Simulation summary

tetragonal RuIr₄ (110) (space group I4/m, tetragonal), thickness t = 17.1 Å; r2SCAN+SOC; density of states within about 0.2 eV of the Fermi energy: 1.000 states/eV per atom
hexagonal titanium ditelluride (TiTe₂) (space group P6₃mc, hexagonal), 2D form, 2L; rVV10; density of states within about 0.2 eV of the Fermi energy: 0.503 states/eV per atom
monoclinic Hf₃Zr₂N₄ (110) (space group C2/m, monoclinic), thickness t = 12.1 Å; DFT-PBEsol; density of states within about 0.2 eV of the Fermi energy: 0.507 states/eV per atom
tetragonal Ba₃Mg₂Zn (110) (space group P4/mmm, tetragonal), thickness t = 11.6 Å; DFT-HSE06 (remark: doubtful); density of states within about 0.2 eV of the Fermi energy: 0.961 states/eV per atom